Within r²SCAN+rVV10, the band of the Si-O stretch of OH bonded to Si (mixed with the bend of OH bonded to Si; motion of the slab's own bonds; one mode per cell) at the reacting site before the step Hf-O-H* + Hf(NMe2)4 → Hf-O-Hf(NMe2)3* + HNMe2 (earlier: HfCl4 binds at O-H and loses Cl as HCl, then H2O replaces the grafted group's Cl with OH, releasing HCl (three times)) on α-cristobalite SiO2(101) with a single-silanol density of 4.9 nm⁻² (A_cell = 1.6 nm²) (remark: such values missed their lab check in r2SCAN+rVV10) is found to have a harmonic frequency ω of 934 cm⁻¹.